## TaMoAs2 (Imm2)
PBEsol results
Poisson's ratio ν<sub>H</sub> in the Hill approximation: 0.276
longitudinal wave velocity of the polycrystalline aggregate: 5.569 km s⁻¹
aggregate shear-wave velocity V<sub>S</sub>: 3.098 km s⁻¹
θ<sub>D</sub> from elastic constants: 404.1 K

## CdLaAuGa (F-43m)
SCAN results
volume: 22 Å3/atom

## Ag<sub>4</sub>LaY (F-43m)
mBEEF results
theoretical VBM–CBM gap: 0.0 eV

## CaAg<sub>2</sub>In (Fm-3m), under 1.5 GPa
HSE06 results
volume: 21 Å3/atom

## RbK2ReO4 (I-4)
LC-ωPBE results
minimum optical phonon frequency ω<sub>min</sub> at the Γ point (imaginary modes negative): 74.08 cm⁻¹

## Hf2GaP (P63/mmc)
HSE06 results
elastic constant C<sub>33</sub>: 198.6 GPa
elastic constant C<sub>44</sub>: 108.1 GPa
Poisson's ratio ν<sub>H</sub> in the Hill approximation: 0.261
longitudinal wave velocity of the polycrystalline aggregate: 4.699 km s⁻¹
aggregate shear-wave velocity V<sub>S</sub>: 2.672 km s⁻¹
θ<sub>D</sub> from elastic constants: 331.2 K

## Nb<sub>2</sub>V<sub>2</sub>GeSi (P4mm)
MACE-MPA-0 (machine-learned potential) results
elastic constant C<sub>44</sub>: 77.74 GPa
Poisson's ratio ν<sub>H</sub> in the Hill approximation: 0.313

## HfLiZn (P-6m2)
r²SCAN results
bulk resistivity at room temperature: 58 μΩ·cm